DFT results

1. Cu(111) (bare) versus a-Al2O3 with 7.2 F nm⁻², initial uptake of tetrakis(ethylmethylamido)hafnium with no inhibitor, precursor at 10 Pa: transition-state theory on optB88-vdW//r2SCAN+rVV10 (no better than guessing on published processes) (remark: r2SCAN+rVV10 missed its lab check on sticking probabilities; first steps on ideal surfaces, not a film's selectivity; one patch of a glass that a learned potential made; the slab has a lower form; this approach missed its lab check on selectivity; uptake on Cu(111) may be too high; uptake on fluorinated Al2O3 may be too high) log10 of the uptake rate on Cu(111) over that on fluorinated Al2O3 at 150 °C 0.0, log10 of the uptake rate on Cu(111) over that on fluorinated Al2O3 at 250 °C 0.0, log10 of the uptake rate on Cu(111) over that on fluorinated Al2O3 at 350 °C -0.3
2. clean tungsten (110) surface, tetrakis(dimethylamido)zirconium adsorbed on a full inhibitor layer of aniline (bound by aniline → C6H6N* + ½ H2; 2.7 per nm²), less one molecule per cell,, 1.48 nm² cell: transition-state theory on r2SCAN+rVV10 (remark: not checked against measurements; its electronic state is in doubt; with estimated vibrations) Arrhenius activation energy E_a,des for desorption of the intact molecule, T = 250 °C 0.92 eV, log10 of the pre-exponential factor for molecular desorption in s⁻¹ at 250 °C 19.0, 150 °C rate constant for desorption as the intact molecule, as log10(k/s⁻¹) 8.0, 250 °C rate constant for desorption as the intact molecule, as log10(k/s⁻¹) 10.1, 350 °C rate constant for desorption as the intact molecule, as log10(k/s⁻¹) 11.5
3. OH-terminated amorphous HfO2 (6.7 OH nm⁻²), reaction HfCl4 → HfCl3* + Cl* at a full inhibitor layer of methanethiol (bound by MeSH + OH* → CH3S* + H2O; 3.3 per nm²), 1.19 nm² cell: rev-vdW-DF2//r2SCAN+rVV10 (remark: not checked against measurements; one patch of a glass that a learned potential made) reaction energy from the separated reactants to the adsorbed products -1.05 eV
4. amorphous Si3N4 with 4.3 NH2 and 4.3 NH per 100 Å² of surface, reaction N-H* + MoCl5 → N-MoCl4* + HCl at a full inhibitor layer of phenol (bound by phenol → C6H5O* + H*; 1.7 per nm²), less one molecule per cell,, 1.16 nm² cell, gas at 10 Pa: transition-state theory on optB88-vdW//r2SCAN+rVV10 (remark: not checked against measurements; its edge-sharing tetrahedra may be unusually reactive; one patch of a glass that a learned potential made; the slab has a lower form; with estimated vibrations) log10 of the backward rate constant (s⁻¹) at 400 °C 9.5, base-10 logarithm of the reactive sticking coefficient, 400 °C 0.0
5. clean TiN (100) facet, reaction C2H5S2* → C2H4 + HS* + S* at a full inhibitor layer of 1,2-ethanedithiol (bound by ethanedithiol → C2H5S2* + ½ H2; 3.4 per nm²), 1.78 nm² cell: RPBE//r2SCAN+rVV10 (remark: r2SCAN+rVV10 missed its lab check on layers' densities and losses; other bonds change too; the products may lie far above their lowest places; the reference surface relaxed to a lower form) energy change of reaction, with the products still adsorbed 0.09 eV
6. uncovered cubic TaN(100) in a distorted form, reaction butanal → C4H7O* + H* (by C-H scission, on the surface's metal atoms), 1.54 nm² cell: r2SCAN+rVV10 (remark: this method missed its lab check on barriers; a bond of the adsorbed molecule is much longer than in the gas; a lower path may exist; a structure isn't fully relaxed; its electronic state is in doubt; the ideal slab's distortion is peculiar to this cell) E_a from the adsorbed state 1.35 eV
7. Mo(110), with half a layer of O in threefold hollows (2×1), bis(cyclopentadienyl)ruthenium adsorbed, 1.12 nm² cell: transition-state theory on r2SCAN+rVV10 (remark: not checked against measurements) Arrhenius activation energy E_a,des for desorption of the intact molecule, T = 250 °C 0.73 eV, log10 of the pre-exponential factor for molecular desorption in s⁻¹ at 250 °C 16.2, 150 °C rate constant for desorption as the intact molecule, as log10(k/s⁻¹) 7.4, 250 °C rate constant for desorption as the intact molecule, as log10(k/s⁻¹) 9.1, 350 °C rate constant for desorption as the intact molecule, as log10(k/s⁻¹) 10.2, 450 °C rate constant for desorption as the intact molecule, as log10(k/s⁻¹) 11.0
8. clean TiSi2(001) with the C54 structure, H2O adsorbed on a full inhibitor layer of bis(dimethylamino)dimethylsilane (bound by SiMe2(NMe2)2 → SiC4H12N* + C2H6N*; 1.3 per nm²), 1.57 nm² cell: transition-state theory on r2SCAN+rVV10 (remark: this method missed its lab check on layers' densities and losses; the slab has a lower form) Arrhenius activation energy E_a,des for desorption of the intact molecule, T = 250 °C 0.69 eV, log10 of the pre-exponential factor for molecular desorption in s⁻¹ at 250 °C 15.8, 150 °C rate constant for desorption as the intact molecule, as log10(k/s⁻¹) 7.5, 250 °C rate constant for desorption as the intact molecule, as log10(k/s⁻¹) 9.1, 350 °C rate constant for desorption as the intact molecule, as log10(k/s⁻¹) 10.2, 450 °C rate constant for desorption as the intact molecule, as log10(k/s⁻¹) 10.9
9. wurtzite-type CoO(0001) surface with a bridging OH coverage of 5.7 nm⁻² (model of the native oxide of Co), H2 adsorbed on a full inhibitor layer of ethanol (bound by EtOH + OH* → C2H5O* + H2O; 5.7 per nm²), 1.40 nm² cell, gas at 10 Pa: transition-state theory on HSE06-D3(BJ)//r2SCAN+rVV10 (remark: r2SCAN+rVV10 missed its lab check on layers' densities and losses; includes a rearrangement of the surface; the reference surface relaxed to a lower form) log10 of the fractional coverage of physisorbed or chemisorbed intact molecules in equilibrium with the gas at 250 °C, not counting reactions -8.3
10. clean copper (111) surface, reaction Co(iPr-amd)2 → C16H33CoN4* + H* (by C-H scission; Co(iPr-amd)2 = bis(N,N'-diisopropylacetamidinato)cobalt), 1.48 nm² cell: RPBE//r2SCAN+rVV10 (remark: r2SCAN+rVV10 missed its lab check on barriers) ΔE_TS (vs. separated reactants) 2.99 eV
11. disordered RuO2/Ru(0001) with 3.8 OH nm⁻², a stand-in for ruthenium's native oxide, reaction O-H* + Ru(tmm)(CO)3 → O-Ru(CO)3(tmm·H)* (Ru(tmm)(CO)3 = tricarbonyl(trimethylenemethane)ruthenium) at a full inhibitor layer of pyridine (bound by pyridine → pyridine*; 1.9 per nm²), 1.57 nm² cell: rev-vdW-DF2//r2SCAN+rVV10 (remark: not checked against measurements; its electronic state is in doubt; one patch of a glass that a learned potential made; the reference layer relaxed to a lower form) ΔE_TS (vs. separated reactants) 0.62 eV, E_a from the adsorbed state 1.53 eV, inhibitor-induced shift in transition-state energy (inhibited minus uninhibited surface, each at its best site) 0.52 eV, reaction energy from the separated reactants to the adsorbed products -0.48 eV
12. methylated amorphous SiO2 with 2.8 Si-CH3/nm² and 1.4 OH/nm² (model of SiOCH), reaction O-[C3H9Si]* + Al(iBu)3 → O-Al(iBu)2* + [C3H9Si]iBu (Al(iBu)3 = triisobutylaluminium) at a full inhibitor layer of (dimethylamino)trimethylsilane (bound by SiMe3(NMe2) + H* → SiC3H9* + C2H7N; 0.7 per nm²), 1.45 nm² cell: ωB97M-V//r2SCAN+rVV10 (remark: not checked against measurements; one patch of a glass that a learned potential made; the slab may have a lower form) ΔE_TS (vs. separated reactants) 0.86 eV, E_a from the adsorbed state 1.83 eV, reaction energy from the separated reactants to the adsorbed products -1.31 eV, overall energy change of reaction from isolated reactants to isolated products -0.70 eV
13. H-terminated Si0.5Ge0.5(100)-(2×1) (one H per dimer atom), reaction Ge-H* + Hf(NEtMe)4 → Ge-Hf(NEtMe)3* + HNEtMe (Hf(NEtMe)4 = tetrakis(ethylmethylamido)hafnium), 1.22 nm² cell: ωB97M-V//r2SCAN+rVV10 (remark: not checked against measurements; one random arrangement of the alloy) reaction energy from the separated reactants to the adsorbed products -1.22 eV, overall energy change of reaction from isolated reactants to isolated products -0.50 eV, gaseous product desorption energy 0.72 eV
14. amorphous WO3 with 4.1 OH per nm² (a model of tungsten's native oxide), carrying the product of O-H* + RuCp2 → O-Ru(C5H5)* + CpH, reaction Ru(C5H5)* + H2 → RuH* + CpH, 1.46 nm² cell: r2SCAN+rVV10 (remark: not checked against measurements; one patch of a glass that a learned potential made; the precursor's own reaction is doubtful) E_a from the adsorbed state 1.09 eV, ΔE_TS (vs. separated reactants) 1.01 eV, reaction energy from the separated reactants to the adsorbed products 0.07 eV, overall energy change of reaction from isolated reactants to isolated products 3.52 eV, gaseous product desorption energy 3.45 eV
15. Cu2O(100) with 5.6 bridging OH per nm² (a model of copper's native oxide), carrying the product of Ru(C6H6)(chd) → C12H13Ru* + H* (by C-H scission, and then H2O leaves to the gas, taking the surface's OH with it), reaction Ru(chd)(C6H5)* + H2 → Ru(C6H5)(H2)* + chd (with the co-reactant's H-H bond parted), 1.43 nm² cell, gas at 10 Pa: transition-state theory on r2SCAN+rVV10 (remark: not checked against measurements; the precursor's own reaction is doubtful; with estimated vibrations) E_A (Arrhenius) for volatile product desorption at 250 °C 0.65 eV, log10 of the attempt frequency for desorption of the volatile product in s⁻¹ at 250 °C 16.2, log10 of the first-order rate constant for desorption of the gaseous product in s⁻¹ at 250 °C 9.9
16. bare Ru(0001), reaction Hf(NMe2)4 → Hf(NMe2)3* + NMe2* (Hf(NMe2)4 = tetrakis(dimethylamido)hafnium) at a full inhibitor layer of pentanenitrile (bound by BuCN → C5H8N* + ½ H2; 2.5 per nm²), 1.57 nm² cell: r2SCAN+rVV10 (remark: an unconfirmed saddle; the inhibitors move aside, over an unknown barrier) transition-state Bader charge of the reacting Hf atom 2.36 e, transition-state Bader charge of the reacting N atom -1.17 e